Computed values

At the RPBE//rev-vdW-DF2 level, the (100) facet of HfSi (Pnma) (outer planes as cut: Hf/Hf/Si/Si at depths of 0.0/1.0/1.9/2.5 Å, axes: 6.9 × 3.8 × 5.2 Å) (remark: not checked against measurements) shows an electron work function of 3.56 eV.
Experiment gives Si (Fd-3m) a defect level above the valence band of 0.27 eV (for Mn, double donor, interstitial Mn; activation energy, capture cross-section is temperature-dependent, DLTS). At the r2SCAN level, manganese at an interstitial site in diamond cubic Si (lowest formation energy configuration for each q) shows a (2+/+) double donor level above the valence band of 0.03 eV, a ∂(ε(+2/+1) − E_VBM)/∂P of -21 meV/GPa and a ∂(E_CBM − ε(+2/+1))/∂P of 3 meV/GPa.
At the r2SCAN level, an O atom (bonded to 2 In, 1 Ga and 1 Zn; 3.92 Å from the defect) at interstitial H (charge -1; as H on metal; nearest metals In at 1.9 Å, In at 2.1 Å, In at 2.9 Å, In at 3.2 Å and In at 3.7 Å) in amorphous In-Ga-Zn-O (In:Ga:Zn = 3:1:1) (remark: such values missed their lab check; a learned potential made the glass; usually not the lowest form at this charge; includes a lasting rearrangement of the glass) shows a ¹⁷O quadrupole coupling constant (C_Q) of 3.05 MHz and a η (EFG) of 0.45.
According to r2SCAN with semicore states, an O atom (bonded to 3 In at 1.99 to 2.11 Å) in amorphous oxide of In and Zn in the atomic ratio 5:1 (pristine, quenched model 2) (remark: such values missed their lab check; a learned potential made the glass) has a ¹⁷O quadrupole coupling constant (C_Q) of 4.71 MHz.
According to PBE0-D3(BJ)//ωB97X-D3(BJ), the gas-phase dissociative ionization e⁻ + Co(NMe2) → Co⁺ + NMe2 + 2 e⁻ (remark: not checked against measurements; a ground state's spin is unsure; an electronic state is unsure) has a thermodynamic threshold (T = 0 K) of 9.81 eV.
According to one-shot HSE06 on r2SCAN+rVV10 orbitals and geometries, a free-standing Hf₀.₅Zr₀.₅O₂ slab (parent phase: polar orthorhombic Pca21, orientation: (010), cation layers: 6) (polar c axis, layer-by-layer Hf/Zr ordering, 2 adsorbed HF per face per 27 Å² surface unit cell) (remark: this method missed its lab check; sensitive to the arrangement of H; the k-mesh can miss a band edge) has a mean bulk-based ionization potential (IP) of the top and bottom surfaces of 8.68 eV.
At the r2SCAN+rVV10 level, a free-standing (101) slab of tetragonal (P42/nmc) ZrO₂ with 6 cation layers (indexed on a 3.6 × 3.6 × 5.2 Å cell, bare, doped with 1 La for Zr and 1 interstitial H per 45 Å² cell, dopants in the middle layers) (remark: not checked against measurements; the k-mesh can miss a band edge) shows a depth of the valence band maximum below the higher of the two surface vacuum levels of 7.18 eV, an ionization energy (IE) on the side with the lower vacuum energy of 6.85 eV, an electron affinity χ on the side with the higher vacuum level of 3.11 eV, an electron affinity (E_vac − EC), lower-E_vac surface of 2.77 eV and a calculated band gap Eg (counting any surface states) of 4.08 eV.
At the optB88-vdW//rev-vdW-DF2 level, the surface reaction CH₂_ads → CH_ads + H_ads on single-crystal Ru(10-11) (remark: not checked against measurements) shows a reaction energy with each species adsorbed separately of -0.86 eV.
At the r2SCAN+rVV10 level, a free-standing (110) slab of tetragonal (P42/nmc) HfO₂ with 5 cation layers (indices based on a 3.6 × 3.6 × 5.2 Å unit cell, bare surfaces, symmetry preserved) (remark: the same calculation in HSE06 missed its lab check; keeps its phase only while its symmetry is held; the k-mesh can miss a band edge) shows a mean bulk-based ionization potential (IP) of the top and bottom surfaces of 8.28 eV.
According to HSE06, silicon-site iridium in quartz (SiO₂) (P3₂21) (lowest formation energy configuration for each q) (remark: not checked against measurements) has a (+/0) donor level above the valence band of 2.11 eV, a ∂(ε(+1/0) − E_VBM)/∂P of 212 meV/GPa and a ∂(E_CBM − ε(+1/0))/∂P of -107 meV/GPa.
At the r2SCAN-D4//ωB97X-D3(BJ) level, gaseous HOI (name: hypoiodous acid) (remark: not checked against measurements) shows an ionization energy without geometry relaxation of 9.60 eV, an adiabatic IE of 9.57 eV, a vertical electron affinity EA_v of 0.72 eV, an adiabatic electron affinity Eea of 1.87 eV and a vertical detachment energy (VDE) of the anion of 2.99 eV.
At the r2SCAN with semicore states level, a Ga atom (bonded to 4 O at 1.82 to 1.97 Å) in InGaZnO₄ in a low-density amorphous state at 4.75 g/cm³ (pristine, quenched model 1) (remark: such values missed their lab check; a learned potential made the glass) shows a NQCC C_Q for Ga-71 of 20.5 MHz.
According to r2SCAN-D4//PBE0-D3(BJ), the gas-phase reaction [Sr(acac)2]2 → 2 Sr(acac)2 (acac: acetylacetonato) (remark: not checked against measurements) has an enthalpy of dissociation at 298 K of 169.6 kJ/mol.
At the ωB97M-V//r2SCAN+rVV10 level, the etch step (*Si)2GeF2 + HF(g) → (*Si)GeF3 + *SiH (HF breaking the Ge-Si back bond; once the site has reacted with 1 F2) on Si0.5Ge0.5(100)-(2×1), with one F on each dimer atom (at a site where one Ge atom starts bonded to F at 1.72, F at 1.77, Si at 2.39, Si at 2.40 Å, 1.22 nm² cell) (remark: r2SCAN+rVV10 missed its lab check on barriers; one random arrangement of the alloy) shows a forward activation barrier starting from the adsorbed reactant of 2.22 eV, an energy of the TS referenced to the separated reactants of 1.68 eV and an activation energy of the reverse reaction of 1.99 eV.
At the PBE0-D3(BJ)//ωB97X-D3(BJ) level, the gas-phase ion-pair formation e⁻ + ZnMeF → ZnF⁻ + CH3⁺ + e⁻ (remark: not checked against measurements) shows a thermodynamic threshold (T = 0 K) of 11.28 eV.
According to rev-vdW-DF2, the reaction CH3CH(CH3)NC(CH3)NC(CH3)2O* → CH3CH(CH3)NC(CH3)N* + CH3C(CH3)O* on Cu(111) has a stretched N-C bond length in the TS geometry (bond breaking) of 2.08 Å, a magnitude of the imaginary frequency at the transition state in the rigid-slab approximation of 277 1/cm, a net Bader charge of the adsorbate at the transition state of -0.99 e and a ZPE correction to the forward barrier of -0.08 eV.